Computed values

R$\bar{3}$c Al$_{2}$O$_{3}$(0001)/Fm$\bar{3}$m TmN(100) stack
functional: r²SCAN+rVV10 with HSE06 band edges
remark: 4f levels left out
valence offset (film less substrate): -4.06 eV
conduction offset (film less substrate): 3.20 eV

R-3 BiI3(0001) on R-3m SnSb2Te4(0001)
functional: r²SCAN+rVV10 with HSE06 band edges
valence offset (film less substrate): -1.93 eV
conduction offset (film less substrate): -0.151 eV

Y$_{3}$Pt deposited on a-HfO$_{2}$
functional: DFT-r2SCAN
remark: a learned potential made the glass; this method failed a lab check: effective work function on HfO₂
effective work function: 3.27 eV

Pm-3m TiIr3(110) on Fm-3m CdF2(110), fit 2
functional: r²SCAN+rVV10
shortest distance across: 1.87 Å
interface dipole: 0.268 eV